- HoInSe₂ (space group R3̄m, No. 166): PBEsol (remark: doubtful) lattice constant c 22.14 Å
- Cu₄Si (space group I4/m, No. 87), uniaxial [110] strain of -1%: r2SCAN lattice constant c 3.685 Å, mass density 8.120 g/cm^3, avg. NN distance rNN 2.458 Å, minimum first-shell coordination distance d_min of Cu 2.455 Å, longest Cu bond length in the first coordination shell 2.580 Å [expt.: unstrained Cu4Si (phase not stated): density = 7.53 g/cm³]
- In₂Au₂Sn₃ (space group I4/mmm, No. 139), uniaxial [010] strain of +0.5%: PBEsol lattice constant c 29.48 Å, mass density 10.11 g/cm^3, avg. NN distance rNN 3.062 Å, minimum first-shell coordination distance d_min of In 2.952 Å, longest In bond length in the first coordination shell 3.738 Å
- VPt₂Al₄ (space group R3̄m, No. 166), uniaxial [11̄00] strain of +3%: PBEsol (remark: not the ground state) lattice constant c 20.39 Å, mass density 8.394 g/cm^3, avg. NN distance rNN 2.543 Å, minimum first-shell coordination distance d_min of Pt 2.523 Å, longest Pt bond length in the first coordination shell 3.038 Å, average transverse strain -0.779 %
- CsLaS2 (space group R-3m), +1.6% biaxial strain in the (11-20) plane: r2SCAN lattice constant c 24.64 Å, mass density 4.148 g/cm^3, avg. NN distance rNN 3.093 Å, minimum first-shell coordination distance d_min of La 2.928 Å, longest La bond length in the first coordination shell 2.957 Å, εzz (z normal to the (112̄0) plane) -0.962 % [expt.: unstrained CsLaS2 (α-NaFeO2 type, R-3m): a = 4.306, c = 24.08 Å (X-ray diffraction)]
- BeZn₂Se₂Te (space group P3m1, No. 156), under biaxial strain of +0.75% in the (101̄0) plane: HSE06 lattice constant c 19.84 Å, mass density 5.093 g/cm^3, avg. NN distance rNN 2.396 Å, minimum first-shell coordination distance d_min of Te 2.455 Å, longest Te bond length in the first coordination shell 2.652 Å, εzz (z normal to the (101̄0) plane) -0.533 %
- PrScSb (space group I4/mmm, No. 139): PBEsol (remark: doubtful) lattice constant c 16.48 Å
- ZrTiIr₄Cu₂ (space group P4/mmm, No. 123), under biaxial strain of -1% in the (100) plane: r2SCAN lattice constant c 14.50 Å, mass density 15.04 g/cm^3, avg. NN distance rNN 2.655 Å, minimum first-shell coordination distance d_min of Zr 2.718 Å, longest Zr bond length in the first coordination shell 2.808 Å, εzz (z normal to the (100) plane) 1.090 %
- Ti₈SiC₃ (space group R3̄m, No. 166), under biaxial strain of +1.2% in the (101̄0) plane: r2SCAN lattice constant c 16.32 Å, mass density 4.096 g/cm^3, avg. NN distance rNN 2.136 Å, minimum first-shell coordination distance d_min of C 2.098 Å, longest C bond length in the first coordination shell 2.166 Å, εzz (z normal to the (101̄0) plane) -0.672 %
- Hf₂Rh₂Zn (space group Immm, No. 71): r2SCAN (remark: doubtful: two programs disagree under PBEsol) lattice constant c 7.413 Å
- Ba₂Cu₄Sn₃Bi (space group P4̄m2, No. 115), under biaxial strain of -2% in the (100) plane: r2SCAN lattice constant c 10.66 Å, mass density 7.704 g/cm^3, avg. NN distance rNN 2.811 Å, minimum first-shell coordination distance d_min of Ba 3.423 Å, longest Ba bond length in the first coordination shell 3.806 Å, εzz (z normal to the (100) plane) 1.917 %
- Zr₂Ni₁₂Si₇ (space group P3̄, No. 147), under biaxial strain of -3.6% in the (112̄0) plane: r2SCAN lattice constant c 3.417 Å, mass density 7.270 g/cm^3, avg. NN distance rNN 2.281 Å, minimum first-shell coordination distance d_min of Ni 2.199 Å, longest Ni bond length in the first coordination shell 2.783 Å, εzz (z normal to the (112̄0) plane) 3.756 %